Computed values

AgCu7 (space group Fm-3m) | OFR2 | formation energy: 0.06 eV atom⁻¹
ordered Hf$_2$In$_{0.5}$Ga$_{0.5}$ (space group No. 65) | PBEsol | formation energy: -0.24 eV atom⁻¹
cesium hexaiodostannate double perovskite | PET-MAD-S 1.6 (machine-learned potential) | formation energy: -1.24 eV atom⁻¹
Al$_8$Ga$_4$PtCoY$_2$ (space group No. 139) | r2SCAN | formation energy: -0.61 eV atom⁻¹
TaSc$_4$P$_5$ (space group No. 71) | SevenNet-l3i5 (machine-learned potential) | formation energy: -1.34 eV atom⁻¹
Pb2GeO4 (space group Pnma) | PBEsol | formation energy: -1.43 eV atom⁻¹
Hf$_5$BSn$_3$ (space group No. 193) | PBEsol | formation energy: -0.61 eV atom⁻¹
SnZnSSe (space group Pmmn) | PET-OMat-S (machine-learned potential) | formation energy: -0.41 eV atom⁻¹
Co$_7$W (space group No. 139) | PET-OMat-S (machine-learned potential) | formation energy: 0.02 eV atom⁻¹
Ag$_2$SiSe$_2$S (space group No. 36) | MACE-MPA-0 (machine-learned potential) | formation energy: -0.29 eV atom⁻¹
Ti$_5$Sc$_3$N$_8$ (space group No. 166) | AM05 (remark: doubtful: it includes the strain energy of another functional's geometry) | formation energy: -1.88 eV atom⁻¹
Cs2SnF2Br4 (space group C2/m) | SevenNet-0+D3(BJ) (machine-learned potential) | formation energy: -1.91 eV atom⁻¹
Bi$_2$Ni$_2$ScCe (space group No. 115) | PET-OMat-S (machine-learned potential) | formation energy: -0.56 eV atom⁻¹
RuIrO4 (space group Pmn21) | PBEsol | formation energy: -1.03 eV atom⁻¹
InCr$_2$MoB$_4$ (space group No. 47) | r2SCAN+rVV10 | formation energy: -0.22 eV atom⁻¹
ordered Ta$_{0.5}$Nb$_{0.5}$Ru$_2$Co (space group No. 25) | r2SCAN | formation energy: -0.12 eV atom⁻¹